Computed values

Compound & Space group & System & Functional & Remark & Result \\
\hline
K2TlAsCl6 & R3, #146 & - & HSE06 & doubtful: the cell may not be fully relaxed & computed VBM–CBM gap 3.1 eV \\
CaGa2Te4 & Cccm, #66 & - & PET-OMat-S (machine-learned potential) & - & shear modulus (VRH average) 12.93 GPa; Young's modulus E in the Hill approximation 32.74 GPa; highest Γ-point phonon frequency of the simulation cell 226.6 cm-1; ν_VRH 0.266; v_L (polycrystal) 2.828 km/s; aggregate shear-wave velocity V_S 1.597 km/s \\
ordered Ca2SnTe0.5Se2.5 & C2/m, #12 & - & PBEsol & doubtful: it relaxed to a cell whose proportions differ from the given one's by over 8% & E_f -1.4 eV atom⁻¹ \\
ordered In0.5Al0.5MoO4 & P-3m1, #164 & +1% equibiaxial strain in (0001), other strain components zero & PBEsol & without LO-TO splitting & maximum zone-center phonon frequency (no LO-TO splitting) 975 cm-1 \\